With HSE06-D3//r²SCAN+rVV10, we obtain for HCOOH adsorbed on Si(100)-(2×1), with one OH and one H on each dimer, and every OH on the same side of the row (coverage 0.85 per nm², intact) (remark: not checked against measurements; at best metastable, as a reacted form is lower in r2SCAN+rVV10) an adsorption energy, defined as E(adsorbate/surface) − E(surface) − E(free adsorbate) of -0.71 eV.